Simulation summary

DFT (PBEsol) run on rutile tin dioxide (No. 136), +0.75% (110) biaxial strain finished: average electron effective mass = 0.17 m0; vs experiment: unstrained SnO2 (P42/mnm): electron mass 0.3 m_e (density-of-states)
optB86b-vdW run on tantala (No. 12), -1% (100) biaxial strain finished: average electron effective mass = 0.77 m0